DFT results

With HSE06 (relaxed in HSE06), we obtain for interstitial oxygen in amorphous indium gallium zinc oxide (In:Ga:Zn = 2:1:2) (peroxide-type site, coordination in charge state 0: O_a (Ga 2.05 Å, In 2.24 Å), O_b (Ga 1.91 Å, In 2.21 Å)) (remark: a learned potential made the glass; not checked against measurements, and a related check on crystals missed; one site in one model) a transition level below conduction band (0/-1) of 0.50 eV, a transition level below conduction band (-1/-2) of 0.96 eV, a transition level above valence band (0/-2) of 1.71 eV, a transition level above valence band (0/-1) of 1.94 eV and a transition level above valence band (-1/-2) of 1.48 eV.
With r²SCAN + Landauer transport, we obtain for the interstitially C-doped asymmetric Σ75 52.2° (3 $\bar{4}$ 0)/(2 $\bar{1}$1 10) GB of CsCl-type RuAl (rank 89 among 125 sites, lowest MLIP energy first, solute density 0.75 nm⁻²) (remark: this method missed its lab check on pure metals' clean boundaries) a specific resistance added to the clean boundary's of 0.127 fΩ m², a specific resistance of 1.47 fΩ m², a mean electron reflection probability (incident from the (3 -4 0) grain) of 66.6 %, a mean electron reflection probability (incident from the (2 -11 10) grain) of 66.7 % and a Landauer conductance per area of 0.4541 ×10¹⁵ S/m².
With HSE06 on r²SCAN+rVV10 geometries, we obtain for tetragonal (P42/nmc) Hf0.5Zr0.5O2 with Ti on 18.8% of the cation sites (stress-free, one quasi-random Hf13Zr13Ti6O64 cell) (remark: not checked against measurements; the tetragonal cell is distorted, and is tetragonal only on average) a calculated band gap (counting any defect levels) of 4.75 eV.
Calculations on an N atom (in C2H6N; bonded to 2 C, and to 2 W of the surface) of the adsorbed product of the step Hf(NMe2)4 → Hf(NMe2)3* + NMe2* on clean (110) surface of tungsten (areal coverage of 0.88 per square nanometer) with RPBE ΔSCF on r²SCAN+rVV10 geometries (remark: not checked against measurements; the product may have lower forms) yield a core-level N 1s binding-energy shift (relative to N bonded to 2 C and Hf in gaseous Hf(NMe2)4, after adding the adsorbate-free surface's work function) of 0.46 eV.
With CCSD(T)//PBE0-D3(BJ), we obtain for the gas-phase reaction SnHMe3 → SnMe3 + H a bond dissociation enthalpy at 298 K of 323.1 kJ/mol.
With scalar-relativistic ωB97M-V, we obtain for the isolated neutral B–Tc diatomic system (lowest-energy state found, classical scattering from the repulsive branch, as a function of c.m. collision energy) (remark: not checked against measurements) a momentum-transfer cross section (at 100 eV) of 2.31 Å², a momentum-transfer cross section (at 300 eV) of 1.33 Å², a momentum-transfer cross section (at 1000 eV) of 0.610 Å² and a momentum-transfer cross section (at 3000 eV) of 0.263 Å².
Calculations on an Au-for-N substitution in HfN (No. 225) with PBEsol on r²SCAN geometries (remark: not checked against measurements) yield a solution energy (against bulk Au and N2) of 7.94 eV.
Calculations on the aqueous equilibrium [Al(H2O)6]³⁺ + C6H5O7³⁻ ⇌ [Al(C6H5O7)(H2O)3] + 3 H2O (ligand, in any protonation state: citrate) with ωB97M-V/SMD//B3LYP-D4 with no outer waters (remark: this method missed its lab check; the method's mean absolute error on like measurements is 8.1 log units) yield a log10 of the binding constant at 25 °C of 35.5 and a standard Gibbs energy of reaction at 25 °C of -202.5 kJ/mol.
With HSE06 (relaxed in HSE06), we obtain for a peroxide O-O bond arising from self-trapping of holes (net charge +2) in low-density InGaZnO$_{4}$ glass (ρ = 5.53 g·cm⁻³) (on atoms within a few Å of an O site at the top of the valence band, originally bonded to Zn at 1.92 Å, Zn at 1.93 Å, Zn at 2.03 Å, In at 2.13 Å, Fermi level at the conduction band minimum, against the perfect film) (remark: a learned potential made the glass; not checked against measurements, and a related check on crystals missed; one site in one model) a formation energy (charge +2) of 3.84 eV.
Calculations on a Zn atom (bonded to 4 O; 3.48 Å from the defect) at an O vacancy holding one H (charge -1; as H on metal; the missing O was bonded to 2 In and 1 Zn; nearest metals In at 1.9 Å, Zn at 2.1 Å, In at 2.2 Å, In at 3.2 Å and Zn at 3.6 Å) in In-Zn-O in the amorphous phase (In:Zn at. ratio 1:1) with DFT-r2SCAN (remark: such values missed their lab check; a learned potential made the glass; the structure isn't a minimum in HSE06; it may ionize in a larger cell; metals trap two of the electrons, and in HSE06 such forms are almost never as stable as charge +1) yield a quadrupole coupling C_Q of ⁶⁷Zn of 11.8 MHz and a field-gradient asymmetry η of 0.76.
With DFT (LDA), we obtain for non-polar orthorhombic (Pbcn) HfO2 with Gd on 3.12% of the cation sites and Nb on 3.12% of the cation sites (stress-free, one quasi-random Hf30GdNbO64 cell) (remark: not checked against measurements) a shortest edge of the pseudocubic cell of 4.899 Å, a middle edge of the pseudocubic cell of 5.147 Å and a longest edge of the pseudocubic cell of 5.636 Å.
Calculations on the surface reaction CCHO* + O* ⟶ CCO* + OH* on the Mo(321) slab with rev-vdW-DF2 (remark: not checked against measurements) yield a reaction energy (each species adsorbed separately) of 0.73 eV.
With r²SCAN on r²SCAN+rVV10 geometries, we obtain for a C atom (bonded to 3 H and C) of intact adsorbed BuNH2 on clean (111) surface of copper (areal coverage of 1.14 per square nanometer) a Bader charge of C (ground state) of 0.02 e.
Calculations on a near-interface Si DB (three O back bonds) in nitrided SiO$_{2}$ on Si(110) (6.1 Å into the amorphous SiO2 from interface 1, total charge 0, reaction: Si• + H2 → Si-H + H) with HISS (remark: one path at one site in one model; the same calculation in HSE06 missed its lab check) yield an energy of the initial state relative to the neutral dangling bond alone and H2 in the gas of 0.02 eV, an energy of the transition state relative to the neutral dangling bond alone and H2 in the gas of 0.48 eV, an energy of the final state relative to the neutral dangling bond alone and H2 in the gas of 0.27 eV and a reaction energy from separated reactants to separated products of 0.24 eV.
Calculations on a substrate-free ZrO$_{2}$ film with a thickness of 8 cation layers, cut parallel to the (101) plane of the polar Pca21 crystal (polar c axis, coverage of 1 H$_{2}$O per 37 Å² on each face) with r²SCAN+rVV10 (remark: not checked against measurements; it may have no barrier to the lower form; only metastable) yield a spacing between cation layers 1 and 2 (counted from the polarization's positive face) of 1.540 Å, a spacing between cation layers 2 and 3 (counted from the polarization's positive face) of 1.922 Å, a spacing between cation layers 3 and 4 (counted from the polarization's positive face) of 1.812 Å, a spacing between cation layers 4 and 5 (counted from the polarization's positive face) of 1.864 Å, a spacing between cation layers 5 and 6 (counted from the polarization's positive face) of 1.828 Å and a spacing between cation layers 6 and 7 (counted from the polarization's positive face) of 1.953 Å.
With ωB97M-V//ωB97X-D3(BJ), we obtain for the F⁻ + SbCl$_{2}$ dissociation channel of isolated SbFCl$_{2}$⁻ (remark: not checked against measurements) a dissociation energy at 0 K of 3.00 eV.